compound	space group	system	method	remark	result
cubic Li$_{12}$SbAs$_3$	Pm$\bar{3}$m	-	PBEsol	-	density 3.011 g/cm³; mean distance to the nearest neighbour 2.647 Å; lattice constant a 6.189 Å; mean distance from Sb to its 8 nearest neighbours 2.746 Å; mean distance from As to its 8 nearest neighbours 2.659 Å
tetragonal MgAgBi	P4/nmm	-	PET-MAD-S 1.6 (machine-learned potential)	-	volume 23.6 Å³/atom
HfZrTi2N2	Pm	-	TM	-	energy of formation -1.32 eV/atom
trigonal TiSi$_2$S$_6$	P$\bar{3}$1m	-	PBEsol	without LO-TO splitting	top optical phonon 401 cm-1
Li3F2Cl	P-3m1	-	PBEsol	doubtful	hole mass (harmonic mean over directions) 0.803 m_e
Y2Co2RhSn	C2/m	-	r2SCAN	doubtful: it relaxed to a cell whose proportions differ from the given one's by over 8%; without LO-TO splitting	top optical phonon 251 cm-1
cubic NbNiCuIn	F$\bar{4}$3m	-	RPA@r²SCAN	-	energy of formation -0.11 eV/atom
orthorhombic Sn$_2$Cd$_3$SSe$_4$	Imm2	-	r2SCAN	without LO-TO splitting	top optical phonon 293 cm-1
trigonal ScTi	P$\bar{3}$m1	(2+2) SL	SevenNet-l3i5 (machine-learned potential)	-	shear modulus (Hill average) 29.26 GPa; Young's modulus (Hill average) 79.70 GPa; Poisson's ratio (Hill average) 0.362; longitudinal speed of sound in a polycrystal 5.957 km/s; transverse speed of sound in a polycrystal 2.770 km/s; elastic Debye temperature 340.9 K
tetragonal TiIrAgAl$_6$	P4mm	-	LDA	-	computed band gap 0.00 eV
tetragonal Sr$_4$PtAu	P4/mmm	-	PBEsol	without LO-TO splitting	top optical phonon 142 cm-1
orthorhombic RePd$_2$	Cmcm	-	r2SCAN	-	density of states within about 0.2 eV of the Fermi level 0.677 states/eV per atom